Calculated properties

Y3N2F3 (R-3m) by HSE06 => calculated direct band gap 3.59 eV, calculated band-gap energy (incl. SOC) 3.05 eV
ordered AgInTe0.5S1.5 (C2) by HSE06+D3 => calculated direct band gap 1.41 eV, calculated band-gap energy (incl. SOC) 1.36 eV, crystallographic density D_x 5.43 g cm⁻³, decomposition energy (negative if stable) 52 meV per atom
CeThO4 (Fd-3m) by HSE06 => calculated direct band gap 3.60 eV
Li3Al3Sb2Te2Br2 (P-4m2) by HSE06 => calculated direct band gap 2.17 eV